r2SCAN meta-GGA run on (013)-oriented Al₃Si₂ surface (Pmma, orthorhombic) finished: WF = 4.49 eV
r2SCAN meta-GGA run on Pd₂Cu₅Be₅ (P4/nmm, tetragonal) finished: total magnetic moment per atom = 0.00 μ_B/atom
r2SCAN+U run on La₇Mo₇O₃₀ (P-1, triclinic) (remark: the magnetic order is undecided) finished: largest local moment = 0.54 μ_B, net magnetization = 0.06 T, energy advantage of parallel spin alignment over the best alternative arrangement = 0.0 meV per magnetic atom
r2SCAN meta-GGA run on SmNiBC (P4/nmm) finished: resistivity ρ at 300 K = 20.0 micro-ohm cm